Calculated properties

GGA-PBEsol gives a neutral Co vacancy defect in CoNi₂Si₆ [Immm, No. 71] (simulation box of 36 atoms) a DOS near EF (about ±0.4 eV) of 0.244 states/eV per atom.
r²SCAN predicts that TaWN₂ [P6̄m2, No. 187] has a DOS near EF (about ±0.2 eV) of 0.417 states/eV per atom and an average electron speed at the Fermi level of 5.414 10⁵ m/s.